[r2SCAN meta-GGA] orthorhombic Hf2Co2Cu [Immm, No. 71]: mean spins by Hirshfeld partitioning (Co) = 0.74 μB